Computed values

| Formula | Space group | System | Functional | Result |
|---|---|---|---|---|
| Ni₂NBr | #156 | - | revPBE | density of states within about 0.2 eV of the Fermi energy 1.084 states/eV per atom |
| hcp lanthanum | #194 | hexagonal close-packed starting structure | rSCAN | density of states within about 0.2 eV of the Fermi energy 1.901 states/eV per atom; average Fermi velocity 3.549 10⁵ m/s; structural energy difference ΔE relative to the bcc phase -91.94 meV/atom |
| Cs2BaZrS4 | P-3m1 | at 2 GPa | TPSS | density of states within about 0.2 eV of the Fermi energy 0.859 states/eV per atom |
| Nb₃CO₂ | #164 | - | PBEsol | density of states within about 0.2 eV of the Fermi energy 0.383 states/eV per atom |